Computed values

Calculations on NF3 adsorbed on the clean Ta(110) surface (coverage 0.81 per nm², reacted: split into N (on Ta) and 3 × F (on Ta), 3 F-N bonds opened) with r²SCAN+rVV10 (remark: this method missed its lab check; other products may be lower) yield a reactive adsorption energy from the gas (negative if exothermic) of -16.35 eV.
With LC-ωPBE-D3(BJ)/SMD//B3LYP-D4, we obtain for Si-O bond breaking by F⁻(aq) in SiO2 modeled as a Si(OH)2F-OSiH3 cluster (no further explicit waters, etchant at 1 mol/L, associative path) (remark: this method missed its lab check; the change with temperature is unreliable; with so few waters the barrier may be far off) a log10 of the Eyring rate per bond in s⁻¹ (80 °C, 1 mol/L of etchant) of 1.8.